DFT results

With r2SCAN+rVV10, we obtain for Sc4SbTe4 in C2/m a N(EF) of 0.30 per eV per atom.
Calculations on CuGe13Si17P in Pm with DFT (r2SCAN) yield a N(EF) of 0.088 per eV per atom.